DFT results

formula, case, method, remark, adsorption energy (negative if bound) [eV]
"WCl₅/fluorinated β-Ga₂O₃(010) (F_t 2.9 nm⁻², F_br 8.7 nm⁻²)", "coverage 0.73 × 10¹⁴ cm⁻², molecular state", r2SCAN+rVV10, "not checked against measurements; the surface is metastable, as it has a lower form; at best metastable, as a reacted form is lower in r2SCAN+rVV10; a bond of the surface opens", -2.30
"SF6 adsorbed on hydroxylated monoclinic HfO2(001), with 7.6 bridging OH per nm²", "coverage 0.95 per nm², intact", rev-vdW-DF2//r2SCAN+rVV10, not checked against measurements, -0.23